formula  system  method  remark  result
a free-standing (-111) film of 5 cation layers cut from monoclinic (P21/c) Hf0.5Zr0.5O2  Hf and Zr in alternate planes, with 3 H2O taken up on each face per 44 Å² cell  r2SCAN+rVV10  not checked against measurements  deviation of the cation interplanar spacing d_1,2 from its bulk value (planes indexed from the surface, averaged over the two film surfaces) -0.1 %; deviation of the cation interplanar spacing d_2,3 from its bulk value (planes indexed from the surface, averaged over the two film surfaces) 0.2 %
free-standing ZrO2 slab (parent phase: antipolar orthorhombic Pbca, orientation: (010), cation layers: 6)  Miller indices referred to a 10.1 × 5.3 × 5.1 Å cell, under -1.5% biaxial strain, clean surfaces  r2SCAN+rVV10  this method missed its lab check  deviation of the cation interplanar spacing d_1,2 from its bulk value (planes indexed from the surface, averaged over the two film surfaces) -1.6 %; deviation of the cation interplanar spacing d_2,3 from its bulk value (planes indexed from the surface, averaged over the two film surfaces) 0.7 %; deviation of the cation interplanar spacing d_3,4 from its bulk value (planes indexed from the surface, averaged over the two film surfaces) -0.2 %
a free-standing (110) film of 6 cation layers cut from tetragonal (P42/nmc) HfO2  indexed on a 3.6 × 3.6 × 5.2 Å cell, with 1 × (3 O replaced by 2 N) on each face per 26 Å² cell  r2SCAN+rVV10  not checked against measurements; it may have no barrier to the lower form; only metastable  deviation of the cation interplanar spacing d_1,2 from its bulk value (planes indexed from the surface, averaged over the two film surfaces) -2.7 %; deviation of the cation interplanar spacing d_2,3 from its bulk value (planes indexed from the surface, averaged over the two film surfaces) 0.4 %; deviation of the cation interplanar spacing d_3,4 from its bulk value (planes indexed from the surface, averaged over the two film surfaces) -0.7 %